| Crystal | Functional | Remark | Result |
|---|---|---|---|
| P21/c Pt5Se4(001)/P-1 Te3SeO8(001) contact | r²SCAN+rVV10 with HSE06 band edges | this method failed a lab check: a barrier's change between two metals on one substrate | electron Schottky barrier 1.88 eV; hole Schottky barrier 2.04 eV |
| P4/mmm MnPd(110) on Fm-3m CaF2(110) | r²SCAN+rVV10 with HSE06 band edges | this method failed a lab check: a barrier's change between two metals on one substrate | electron Schottky barrier 2.98 eV; hole Schottky barrier 6.51 eV |
| Hf5Si3 on top of Si(111), with Sn segregated at the interface | r²SCAN with HSE06 band edges | this method failed its lab check | electron Schottky barrier 0.39 eV; hole Schottky barrier 0.72 eV |
| Pt2Si on Si(110), with segregated Te | r²SCAN with HSE06 band edges | this method failed its lab check | electron Schottky barrier 0.38 eV; hole Schottky barrier 0.74 eV |
| single-layer MoSe2/Ti3C2Cl2 interface | r²SCAN+rVV10 with HSE06 band edges | this method failed a lab check: a barrier's change between two contacts, against spectra | electron Schottky barrier 0.81 eV; hole Schottky barrier 0.996 eV |
| amorphous Ti0.6P0.4O2.2 on 4H-SiC | r²SCAN with hybrid band edges | a learned potential made the glass; this method failed a lab check: barrier for electrons | CBO (Ti0.6P0.4O2.2 relative to 4H-SiC) 0.804 eV |
| Fm-3m Co2MnSn(111)/P63mc CdSe(10-10) contact | r²SCAN+rVV10 with HSE06 band edges | this method failed a lab check: a barrier's change between two metals on one substrate | electron Schottky barrier 0.31 eV; hole Schottky barrier 1.15 eV |
| single-layer ZrS2/TiSe2 interface | r²SCAN+rVV10 with HSE06 band edges | this method failed a lab check: a barrier's change between two contacts, against spectra | electron Schottky barrier 0.465 eV; hole Schottky barrier 1.521 eV |
| Ag(001) bonded to BaO-terminated BaZrO3(001) | r²SCAN+rVV10 with HSE06 band edges | - | electron Schottky barrier 2.12 eV |
| single-layer InSe/Ir(100) interface | r²SCAN+rVV10 with HSE06 band edges | this method failed a lab check: a barrier's change between two contacts, against spectra | electron Schottky barrier 0.755 eV; hole Schottky barrier 1.657 eV |
| TiRe on top of GaN(0001) | r²SCAN with HSE06 band edges | this method failed its lab check | electron Schottky barrier 0.38 eV; hole Schottky barrier 2.78 eV |
| WGe2 on top of diamond(001) | r²SCAN with HSE06 band edges | this method failed its lab check | electron Schottky barrier 4.15 eV; hole Schottky barrier 1.14 eV |
| amorphous Ta0.7Si0.3O2.35 on GaN | r²SCAN with hybrid band edges | a learned potential made the glass; this method failed a lab check: barrier for electrons | CBO (Ta0.7Si0.3O2.35 relative to GaN) 1.456 eV |
| Cr3Si on top of SiGe(001) | r²SCAN with HSE06 band edges | - | electron Schottky barrier 0.71 eV; hole Schottky barrier 0.32 eV |
| RuAl(110) on Si3N4(10−10) (β-silicon nitride structure) | r²SCAN+rVV10 with HSE06 band edges | - | electron Schottky barrier 3.48 eV |
| V3Pd on ZnTe(001) | r²SCAN with HSE06 band edges | this method failed its lab check | electron Schottky barrier 1.44 eV; hole Schottky barrier 0.52 eV |